First-principles data

Task: estimate the HSE06 on r2SCAN+rVV10 geometries result for antipolar orthorhombic (Pbca) ZrO2 with La on 12.5% of the cation sites and compensating vacancies on 3.12% of the O sites, with the dopants filling adjacent cation planes in turn, normal to the polar phase's c axis (stress-free, Zr28La4O62 cell) (remark: not checked against measurements; the antipolar phase is strongly distorted).
Answer: relative energy (monoclinic phase = 0) -12.8 meV per formula unit

Task: estimate the r2SCAN result for phosphorus-doped tetragonal Hf0.5Zr0.5O2 (P42/nmc), 12.5% of cation sites occupied by P, with compensating vacancies on 3.12% of cation sites (fully relaxed Zr14Hf13P4O64 supercell, one special quasi-random structure) (remark: the same calculation in r2SCAN+rVV10 missed its lab check; the tetragonal cell is distorted, and is tetragonal only on average).
Answer: relative energy (monoclinic phase = 0) -56.7 meV per formula unit